DFT results

- Co₄Hf₂ScSi₄ (space group C2/m, monoclinic): HSE06 hybrid DFT density of states N(E) averaged over approximately EF ± 0.4 eV 0.385 states/eV per atom
- As₂AuHf₆ (space group P6̄2m, hexagonal): MACE-MPA-0 (machine-learned potential) lowest Γ-point phonon frequency excluding acoustic modes (imaginary reported as negative) 50.37 cm-1
- SbSc₄Te₄ (space group C2/m, monoclinic): M06-SX density of states N(E) averaged over approximately EF ± 0.4 eV 0.249 states/eV per atom
- rubidium tetrabromoaurate (space group P2₁/c, monoclinic), (001) surface plane, 17.5 Å thick film: HSE06 hybrid DFT computed electronic band gap 2.46 eV
- Cl₄OOsTl (space group C2/m, monoclinic), two-dimensional (2D) nanosheet, number of layers: 1: rVV10 (remark: doubtful) density of states N(E) averaged over approximately EF ± 0.2 eV 0.581 states/eV per atom
- Pd7Ni5, (100) film, about 11 Å thick, with Co for the outermost Ni: r2SCAN meta-GGA density of states N(E) averaged over approximately EF ± 0.2 eV 0.839 states/eV per atom, spin polarization near the Fermi level -60.24 %, maximum atom-resolved spin moment 2.247 μB
- In₂Rh₃Y₃ (space group P6₃/mcm, hexagonal), neutral In on the Rh site (In_Rh), 32-atom supercell, elemental reference states: HSE06 hybrid DFT (remark: doubtful: it includes the strain energy of another functional's geometry) defect formation enthalpy ΔHf 1.56 eV
- MnSn (space group P6/mmm, hexagonal), (101̄0) surface plane, 12.3 Å thick film: HISS density of states N(E) averaged over approximately EF ± 0.2 eV 0.316 states/eV per atom, spin polarization near the Fermi level -23.50 %, maximum atom-resolved spin moment 4.313 μB
- Pd12Zn3Bi (space group P4/mmm), neutral Bi-on-Pd antisite (site 3 of 5), 32-atom cell: r2SCAN meta-GGA mean outward relaxation of the nearest neighbours around the defect 0.025 Å, maximum host-atom displacement Δr_max 0.095 Å
- GaIn₂P₂Sb (space group Imm2, orthorhombic), (010) surface plane, 12.5 Å thick film: vdW-DF-C09 VBM depth below vacuum 4.52 eV
- kesterite Cu2ZnGeS4 (space group I-4), W substituting for Ge, 1 in 4: r2SCAN+D3(BJ) cell spin magnetic moment 2 μB, maximum atom-resolved spin moment 1.105 μB
- CsS₂Yb (space group R3̄m, rhombohedral), (112̄0) surface plane, 5.9 Å thick film: r2SCAN meta-GGA surface energy 0.66 J/m²